DFT results

Within PBEsol on HSE06 geometries, the complex formed by a substitutional C impurity at the B site and interstitial H in h-boron nitride (space group P63/mmc) (at the measured lattice, charge +1, spin 1/2, about C3v symmetry, nucleus: N with 3 B at 1.43 to 1.46 Å, 3.23 Å from the atom with the most spin, mean of 3 alike) (remark: this charge is never the stable one) is found to have an isotropic ¹⁴N hyperfine coupling a of 0.67 MHz, an axial ¹⁴N hyperfine coupling b (A∥ = a + 2b) of 1.73 MHz, a quadrupole coupling eQVzz/h of ¹⁴N of -0.21 MHz and a net spin on the atom (in its Voronoi cell) of 0.034 electrons.
Within r2SCAN on HSE06 geometries, the complex formed by a substitutional B impurity at the Ga site and a substitutional Sc impurity at the Ga site in gallium nitride (charge +1, spin 1/2, about Cs symmetry, nucleus: N with 4 Ga at 1.93 to 1.96 Å, 2.98 Å from the atom with the most spin, mean of 2 alike) (remark: in a test radical the isotropic part was over 25% off the all-electron value) is found to have an isotropic ¹⁴N hyperfine coupling a of 4.83 MHz and an axial ¹⁴N hyperfine coupling b (A∥ = a + 2b) of 3.00 MHz.
The complex formed by a substitutional O impurity at the N site and a substitutional Zn impurity at the Al site in aluminum nitride (charge +1, spin 1/2, about Cs symmetry, nucleus: N with 4 Al at 1.88 to 1.90 Å, 2.96 Å from the atom with the most spin) was studied in r2SCAN on HSE06 geometries (remark: in a test radical the isotropic part was over 25% off the all-electron value), where its isotropic ¹⁴N hyperfine coupling a equals 2.96 MHz and its axial ¹⁴N hyperfine coupling b (A∥ = a + 2b) equals 2.60 MHz.
The complex formed by a substitutional Ga impurity at the Al site and a substitutional N impurity at the O site in alpha-alumina (charge +2, spin 1/2, about C1 symmetry, nucleus: N with 1 O at 1.44 Å and 3 Al at 1.96 to 2.10 Å, part of the defect and with the most spin) was studied in HSE, where its isotropic ¹⁴N hyperfine coupling a equals 31.4 MHz, its axial ¹⁴N hyperfine coupling b (A∥ = a + 2b) equals 39.6 MHz, its quadrupole coupling eQVzz/h of ¹⁴N equals -7.63 MHz, its field-gradient asymmetry η equals 0.55, its net spin on the atom (in its Voronoi cell) equals 0.732 electrons and its net s spin on the atom (in its PAW sphere) equals 0.021 electrons.
The complex formed by a substitutional Ge impurity at the Si site and a substitutional P impurity at the Si site in beta-silicon nitride (charge 0, spin 1/2, about C1 symmetry, nucleus: N with 2 Si at 1.70 to 1.71 Å and 1 Ge at 1.86 Å, 1.86 Å from the atom with the most spin) was studied in DD-PBE0 on HSE06 geometries (remark: this charge is never the stable one), where its isotropic ¹⁴N hyperfine coupling a equals 15.4 MHz, its axial ¹⁴N hyperfine coupling b (A∥ = a + 2b) equals 1.39 MHz, its quadrupole coupling eQVzz/h of ¹⁴N equals -2.49 MHz and its net spin on the atom (in its Voronoi cell) equals 0.030 electrons.
The complex formed by a substitutional N impurity at the O site and a substitutional S impurity at the O site in zinc oxide (charge 0, spin 1/2, about Cs symmetry, nucleus: N with 4 Zn at 1.97 to 1.98 Å, part of the defect and with the most spin) was studied in r2SCAN on HSE06 geometries (remark: in a test radical the isotropic part was over 25% off the all-electron value), where its isotropic ¹⁴N hyperfine coupling a equals 42.5 MHz and its axial ¹⁴N hyperfine coupling b (A∥ = a + 2b) equals 29.2 MHz.
A substitutional Sc impurity at the Si site in disilicon dinitride oxide (space group Cmc21) (charge 0, spin 1/2, about C1 symmetry, nucleus: N with 2 Si at 1.75 Å and 1 Sc at 2.19 Å, with the most spin) was studied in PBEsol on HSE06 geometries, where its isotropic ¹⁴N hyperfine coupling a equals 12.1 MHz, its axial ¹⁴N hyperfine coupling b (A∥ = a + 2b) equals 24.2 MHz, its quadrupole coupling eQVzz/h of ¹⁴N equals 2.76 MHz and its net spin on the atom (in its Voronoi cell) equals 0.531 electrons.
Within HSE, N on O's site next to Y on Hf's site in monoclinic HfO2 (space group P21/c) (charge -1, spin 1/2, on the O site with 4 Hf at a mean 2.20 Å, about C1 symmetry, nucleus: N with 3 Hf at 2.15 to 2.22 Å and 1 Y at 2.45 Å, part of the defect and with the most spin) (remark: this charge is never the stable one) is found to have an isotropic ¹⁴N hyperfine coupling a of 17.3 MHz, an axial ¹⁴N hyperfine coupling b (A∥ = a + 2b) of 36.3 MHz, a quadrupole coupling eQVzz/h of ¹⁴N of 6.12 MHz, a field-gradient asymmetry η of 0.04, a net spin on the atom (in its Voronoi cell) of 0.817 electrons and a net s spin on the atom (in its PAW sphere) of 0.017 electrons.